Computed values

According to r2SCAN+D3(BJ), the Y2Au(0 1 0) surface in Pnma (d_slab = 14.7 Å) has an electronic density of states near the Fermi level (within about 0.2 eV) of 0.989 states/eV per atom.

According to r2SCAN+rVV10, MoPtNi2 in I-4m2 has an electronic density of states near the Fermi level (within about 0.2 eV) of 0.742 states/eV per atom and a mean carrier speed at the Fermi energy of 3.221 10⁵ m/s.

At the PBEsol level, a (110) film of CrRuIrGa (about 10 Å thick, with Mo for the outermost Cr) shows an electronic density of states near the Fermi level (within about 0.2 eV) of 0.708 states/eV per atom, a degree of spin polarisation around E_F of 35.75 % and a maximum atom-resolved spin moment of 2.132 μ_B.

At the r²SCAN level, the Ti3Cu2Ga(1 1 0) surface in P4/mmm (d_slab = 3.9 Å) shows an electronic density of states near the Fermi level (within about 0.2 eV) of 1.392 states/eV per atom.

According to PBEsol, the ζ-V4C3(11-20) surface (d_slab = 4.3 Å) has an electronic density of states near the Fermi level (within about 0.2 eV) of 0.735 states/eV per atom.

According to AM05, the (11-20) surface of HfZr3Sb2P2 in P3m1 (5.7 Å film) has an electronic density of states near the Fermi level (within about 0.2 eV) of 0.303 states/eV per atom.

At the HSE06 level, the δ-Pd2Al3(10-10) surface (d_slab = 14.6 Å) shows an electronic density of states near the Fermi level (within about 0.2 eV) of 0.232 states/eV per atom.

According to BEEF-vdW, the PdAuIn2(1 1 0) surface in P4/mmm (d_slab = 9.4 Å) has an electronic density of states near the Fermi level (within about 0.2 eV) of 0.403 states/eV per atom.

At the SG4 level, the (100) surface of SrAg2Bi2 in P4/nmm (9.5 Å film) shows an electronic density of states near the Fermi level (within about 0.2 eV) of 0.389 states/eV per atom.

At the r2SCAN+SOC level, Pt2AgZn2 in P4/mbm shows an electronic density of states near the Fermi level (within about 0.2 eV) of 0.260 states/eV per atom.

At the PBEsol level, the PdNi2B(0 0 1) surface in Cmcm (d_slab = 10.0 Å) shows an electronic density of states near the Fermi level (within about 0.2 eV) of 0.666 states/eV per atom.

At the r²SCAN level, the (100) surface of Y2Ni2Cu3 in C2/m (13.2 Å film) shows an electronic density of states near the Fermi level (within about 0.2 eV) of 0.511 states/eV per atom.

At the r²SCAN level, Rb2NbF2Br4 in C2/m (remark: doubtful: a missing or small moment may come from starting with too little spin, or none) shows an electronic density of states near the Fermi level (within about 0.2 eV) of 0.510 states/eV per atom.

At the r²SCAN level, the Mg2B(11-20) surface in P-3m1 (d_slab = 9.4 Å) shows an electronic density of states near the Fermi level (within about 0.2 eV) of 0.382 states/eV per atom.

According to LDA, the FeGeOS(0 1 0) surface in P2_12_12_1 (d_slab = 7.2 Å) has an electronic density of states near the Fermi level (within about 0.2 eV) of 0.598 states/eV per atom, a degree of spin polarisation around E_F of -65.73 % and a maximum atom-resolved spin moment of 2.232 μ_B.

According to rVV10+SOC, CoAlGe in P4/nmm has an electronic density of states near the Fermi level (within about 0.2 eV) of 0.400 states/eV per atom, a maximum atom-resolved spin moment of 0.479 μ_B and a largest orbital moment magnitude on any atom of 0.004 μ_B.